HSE06 gives the (11-20) face of BaMgAgGa [R3m, no. 160] (d_slab = 7.0 Å) a work function φ of 3.45 eV.

vdW-DF2 predicts that the (10-10) surface of ZrRhGa [P-62m] (18.7 Å film) has a work function φ of 4.34 eV.